## amorphous SiO2 surface bearing 4.1 OH per square nanometer, etch step (*O)2Si(OH)2 + HCOOH(g) → (*O)Si(OCHO)(OH)2 + *OH (HCOOH breaking the Si-O back bond; once the site has reacted with 1 H2O), four-coordinate Si site, Si-O = 1.61/1.63/1.63/1.63 Å in the initial state, 1.63 Å bond dissociates, 1.45 nm² periodic cell
transition-state theory on HSE06-D3(BJ)//r²SCAN+rVV10 results
remark: r2SCAN+rVV10 missed its lab check on barriers; one patch of a glass that a learned potential made; one site of one small amorphous model; the surface is metastable, as it has a lower form
log10 of the elementary-step rate per free surface site in s⁻¹ from the gas at p = 1 Torr and T = 250 °C: -5.6
log10 of the elementary-step rate per free surface site in s⁻¹ from the gas at p = 1 Torr and T = 600 °C: -3.0
base-10 logarithm of the first-order rate constant in s⁻¹ for reaction of the adsorbed reactant at 25 °C: -12.2
base-10 logarithm of the first-order rate constant in s⁻¹ for reaction of the adsorbed reactant at 250 °C: -1.7
base-10 logarithm of the first-order rate constant in s⁻¹ for reaction of the adsorbed reactant at 600 °C: 3.8

## amorphous InGaZnO4 of low density (4.75 g/cm³), Zn atom (bonded to 4 O; 2.51 Å from the defect) at interstitial H (charge +1; as a hydroxyl; nearest metals Zn at 2.5 Å, In at 2.6 Å, Ga at 2.6 Å, Zn at 2.6 Å and Zn at 2.8 Å)
HSE06 on r²SCAN geometries results
remark: such values missed their lab check; a learned potential made the glass; includes a lasting rearrangement of the glass
⁶⁷Zn C_Q: -40.0 MHz